Computed values

## Zr₄Sb₂AsP [P-3m1]
DFT-r2SCAN results
remark: doubtful: it includes the strain energy of another functional's geometry
formation energy per atom: -1.21 eV atom⁻¹

## intermetallic MnCoPt₄Ni₈ [P-1]
DFT-PBEsol results
formation energy per atom: -0.05 eV atom⁻¹

## intermetallic Nb₆WRh [I4/mmm]
DFT-r2SCAN results
formation energy per atom: -0.14 eV atom⁻¹

## zirconium titanium tungsten silicide (ZrTi₃W₂Si₄) [Amm2]
DFT-PBEsol results
formation energy per atom: -0.74 eV atom⁻¹

## Sc3RhIn3Sn2 [P-62m]
PET-OMAD-S (machine-learned potential) results
formation energy per atom: -0.58 eV atom⁻¹

## lithium thorium bromide (Li₂ThBr₆) [P-31m]
rVV10 results
formation energy per atom: -1.94 eV atom⁻¹

## intermetallic Ba₂Ca₄AlPb [P-1]
r2SCAN+rVV10 results
remark: doubtful: it includes the strain energy of another functional's geometry
formation energy per atom: -0.32 eV atom⁻¹

## B₃AlNP₃ [Amm2]
DFT-PBEsol results
formation energy per atom: -0.46 eV atom⁻¹

## SrSn2Se3 [P-3m1]
WC results
remark: doubtful: it includes the strain energy of another functional's geometry
formation energy per atom: -0.95 eV atom⁻¹

## NiPO4 [I41md]
DFT (LDA) results
remark: doubtful: it includes the strain energy of another functional's geometry
formation energy per atom: -1.67 eV atom⁻¹

## Ti₄Hf₂Ir₄Co₂AlGa₃ [Fmm2]
DFT-HSE06 results
remark: doubtful: it relaxed to a cell whose proportions differ from the given one's by over 8%
formation energy per atom: -0.65 eV atom⁻¹

## Co3Cu [P4/mmm]
DFT-HSE06 results
remark: doubtful: it includes the strain energy of another functional's geometry
formation energy per atom: 0.01 eV atom⁻¹

## barium calcium fluoride (BaCaF₂) [R-3m]
DFT-HSE06 results
remark: doubtful: it includes the strain energy of another functional's geometry
formation energy per atom: -3.01 eV atom⁻¹

## Zr₂Al₂Si₂C₅ [R-3m]
r2SCAN+SOC results
remark: doubtful: it includes the strain energy of another functional's geometry
formation energy per atom: -0.44 eV atom⁻¹

## SnGe₂SiS₈ [P2]
MS1 results
formation energy per atom: -0.44 eV atom⁻¹

## intermetallic LaCuIn [P-62m]
DFT-HSE06 results
remark: doubtful: it includes the strain energy of another functional's geometry
formation energy per atom: -0.48 eV atom⁻¹